DFT results

## W (110), bare, full inhibitor layer of 1-octanethiol (bound by OctSH → C8H17S* + ½ H2), inhibitor coverage 6.1 nm⁻² (molecules), 1.48 nm² cell
optB88-vdW//r2SCAN+rVV10 results
remark: r2SCAN+rVV10 missed its lab check on layers' densities and losses
mean reaction energy per molecule: -2.97 eV
reaction energy of putting back the most weakly held molecule: -3.51 eV

## Ru (0001), bare, full inhibitor layer of trimethylamine (bound by NMe3 → C3H8N* + ½ H2), inhibitor coverage 3.2 nm⁻² (molecules), 1.57 nm² cell
optB88-vdW//r2SCAN+rVV10 results
remark: r2SCAN+rVV10 missed its lab check on layers' densities and losses
mean reaction energy per molecule: -0.72 eV
reaction energy of putting back the most weakly held molecule: -0.31 eV

## Mo (110), bare, full inhibitor layer of 2,2,6,6-tetramethyl-3,5-heptanedione (enol) (bound by Hthd → C11H19O2* + ½ H2), inhibitor coverage 1.3 nm⁻² (molecules), 1.54 nm² cell
rev-vdW-DF2//r2SCAN+rVV10 results
remark: r2SCAN+rVV10 missed its lab check on layers' densities and losses
mean reaction energy per molecule: -3.43 eV
reaction energy of putting back the most weakly held molecule: -3.42 eV